Computed values

polar orthorhombic HfO$_{2}$ (space group 29) with cation-site Pr at 18.8% and compensating O vacancies on 4.69% of the O sublattice (no applied stress, one SQS realization with cell contents Hf$_{26}$Pr$_{6}$O$_{61}$) was studied in r²SCAN (remark: not checked against measurements; the polar phase is strongly distorted), where its unit-cell parameter a equals 5.290 angstrom, its b equals 5.137 angstrom and its unit-cell parameter c equals 5.185 angstrom.

Bi at the Σ9 (114)[1-10] symmetric tilt grain boundary in bcc Mo (one solute atom per 0.84 nm²) was studied in RPBE (remark: only its sign in r2SCAN was checked against measurements), where its Rice-Wang embrittlement energy per solute atom, signed negative for embrittlers and positive for cohesion enhancers, solute not redistributed after cleavage equals -1.90 eV.

The etch step *ReF4 + *F → ReF5(g) (the Re is an adatom, and takes F from the terrace) on Re(0001) with a terrace F density of 3.8 per nm² (simulation cell with a 1.05 nm² cross-section parallel to the surface) was studied in RPBE//r2SCAN+rVV10 (remark: not checked against measurements; the open-shell product is less sure), where its reaction energy with the separated products as the final state equals 2.32 eV, its desorption energy of the gaseous reaction product equals 1.10 eV and its E$_{des}$ of the product from its lowest-energy adsorbed state found equals 1.77 eV.

Within r2SCAN ΔSCF on r2SCAN+rVV10 geometries, an N atom (in C12H29N3Ta; bonded to C and Ta, and to Zr of the surface) of reacted Ta(NtBu)(NEt2)3 (split into C12H29N3Ta (on O and Zr) and C4H10N (on Zr)) on bare monoclinic ZrO2(-111) (coverage 0.56 per nm²) (remark: its lab check passed, but had no case like this; other products may be lower) is found to have a N 1s BE (vs. E$_{vac}$ of the adsorbate-free surface, one-point calibration to experiment) of 402.15 eV.

A Zn atom (bonded to 4 O; 3.99 Å from the defect) at interstitial H (charge -1; as H on metal; nearest metals Ga at 1.5 Å, Zn at 2.8 Å, Zn at 2.9 Å, Ga at 3.1 Å and Ga at 3.2 Å) in amorphous gallium zinc oxide with an atomic Ga:Zn ratio of 1:1 was studied in HSE06 on r2SCAN geometries (remark: such values missed their lab check; a learned potential made the glass; usually not the lowest form at this charge; the sign means little, as η is near 1), where its ⁶⁷Zn quadrupolar coupling constant C_Q equals -26.3 MHz.

AsH3 adsorbed on fluorinated rutile SnO2(110), with 4.7 terminal F and 4.7 bridging F per nm² (coverage 0.78 per nm², intact) was studied in RPBE-D3//r2SCAN+rVV10 (remark: not checked against measurements; depends on the slab's thickness), where its ΔE$_{ads}$ (negative means binding) equals -0.40 eV.

Within r²SCAN, one F atom replacing one O atom in a-InGaZnO$_{4}$ cooled at a rate of 3 K ps⁻¹ (O site, original bond lengths 1.98 Å (Zn) and 2.15, 2.17, 2.19 Å (In)) (remark: a learned potential made the glass; not checked against measurements; one site in one model) is found to have a Fermi level, counted upwards from the conduction band minimum, at which the ion takes two electrons and parts into a neutral O vacancy and a distant ion (charge +1) of 1.04 eV.

Within HSE06 on r2SCAN geometries, a Ga atom (bonded to 4 O; 3.49 Å from the defect) at an O vacancy (charge 0; the missing O was bonded to 2 Ga and 2 Zn; nearest metals Zn at 1.5 Å, Ga at 1.5 Å, Zn at 2.3 Å, Ga at 2.3 Å and Ga at 3.5 Å) in amorphous In-Ga-Zn oxide (In:Ga:Zn = 1:3:2) (remark: such values missed their lab check; a learned potential made the glass) is found to have a ⁷¹Ga quadrupolar coupling constant C_Q of -21.0 MHz.